Computed values

1. amorphous InGaZnO4, In atom (neighbours O at 2.10, 2.15, 2.18, 2.23, 2.24 and 2.34 Å; nearest metal Ga at 2.98 Å; 4.17 Å from the defect) at interstitial H (charge 0; as H on metal; nearest metals Zn at 1.7 Å, In at 1.9 Å, Ga at 2.8 Å, Zn at 2.8 Å and In at 2.9 Å): LAK on r2SCAN geometries (remark: a learned potential made the glass; the structure isn't a minimum in HSE06; the isotropic part lacks core polarization; this form is never the stable one in HSE06) ¹¹⁵In hyperfine tensor average (Axx + Ayy + Azz)/3 -40.5 MHz, weakest principal hyperfine coupling to the indium-115 nucleus -39.8 MHz, intermediate-magnitude principal value of the ¹¹⁵In hyperfine tensor -40.3 MHz, strongest principal hyperfine coupling to the indium-115 nucleus -41.3 MHz